GFN1-xTB (tight binding) predicts that Li substituting for Nb in NbS (P3m1) (1 in 18) (remark: doubtful: it relaxed to a cell whose proportions differ from the given one's by over 8%) has a density of states N(E) averaged over approximately E_F ± 0.4 eV of 1.452 states/eV per atom.
HSE gives neutral interstitial N (N_{i}) in TiNbW2N4 (Amm2, orthorhombic) (24-atom cell) a density of states N(E) averaged over approximately E_F ± 0.4 eV of 0.158 states/eV per atom.
HISS gives the neutral Co vacancy (VCo) in ScCoP (Pnma, orthorhombic) (24-atom cell) a density of states N(E) averaged over approximately E_F ± 0.4 eV of 0.128 states/eV per atom, an electron spin polarization in an energy window around E_F of -46.86 %, a total spin moment per cell of 6.952 μB and a largest on-site spin moment of 1.506 μB.
mBEEF gives a neutral Zn-on-Rh antisite in RhAg3Zn4 (P4/mmm) (32-atom cell) a density of states N(E) averaged over approximately E_F ± 0.4 eV of 0.259 states/eV per atom.
r2SCAN+D3(BJ) gives RbAgBr3 (I4/m, tetragonal) a density of states N(E) averaged over approximately E_F ± 0.4 eV of 0.236 states/eV per atom.
GGA-PBEsol predicts that the neutral Ge vacancy (VGe) in YNiGe (Pnma, orthorhombic) (24-atom cell) has a density of states N(E) averaged over approximately E_F ± 0.4 eV of 0.593 states/eV per atom.
HSE gives a neutral Al-on-Zr antisite (AlZr) in Zr3Ir2RhAl3 (P31m, trigonal) (27-atom cell) a density of states N(E) averaged over approximately E_F ± 0.4 eV of 0.434 states/eV per atom.
HSE predicts that HfNb2WC3 (R3m, rhombohedral) has a density of states N(E) averaged over approximately E_F ± 0.4 eV of 0.251 states/eV per atom.
r²SCAN predicts that a neutral Sr vacancy in SrNbO3 (I4/mcm) (40-atom cell) has a density of states N(E) averaged over approximately E_F ± 0.4 eV of 0.240 states/eV per atom.
HSEsol predicts that Hf2CoNi (P4/mmm) has a density of states N(E) averaged over approximately E_F ± 0.4 eV of 0.637 states/eV per atom.
r2SCAN+SOC predicts that a Si dopant on a Ge site (SiGe) in Sc4Rh7Ge6 (Im-3m, cubic) (1 in 12) has a density of states N(E) averaged over approximately E_F ± 0.4 eV of 0.410 states/eV per atom.
HISS predicts that an O dopant on a N site (ON) in Ca3N (P6_3/mcm, hexagonal) (1 in 6) has a density of states N(E) averaged over approximately E_F ± 0.4 eV of 0.398 states/eV per atom.